Computed values

Calculations on Fe2 O5 Te1 (P21/c) with r2SCAN+U shifted to the HSE06 gap yield a n∞ of 2.20, an ε∞ of 4.83, a refractive index n (λ = 589 nm) of 2.30, a long-wavelength birefringence of 0.058, an optical birefringence at 589 nm of 0.059 and an Abbe number of 15. Calculations on ZrTiMoO6 (Pc) with r2SCAN+U shifted to the HSE06 gap yield a n∞ of 2.45, an ε∞ of 5.98, a refractive index n (λ = 589 nm) of 2.40, a long-wavelength birefringence of 0.138, an optical birefringence at 589 nm of 0.285 and a direct absorption edge (α = 1 μm⁻¹) of 1.75 eV. With r2SCAN shifted to the HSE06 gap, we obtain for Cl3 K1 Mg1 (Pnma) a n∞ of 1.67, an ε∞ of 2.78, a refractive index n (λ = 589 nm) of 1.69, a long-wavelength birefringence of 0.001, an optical birefringence at 589 nm of 0.001 and an Abbe number of 50. With r2SCAN+rVV10 shifted to the HSE06 gap, we obtain for (NH4)2PuCl6 (Fm-3m) a n∞ of 1.73, an ε∞ of 3.01, a refractive index n (λ = 589 nm) of 1.77, an Abbe number of 31, a direct absorption edge (α = 1 μm⁻¹) of 3.40 eV and a calculated onset–gap separation (E_onset − E_gap) of 0.35 eV.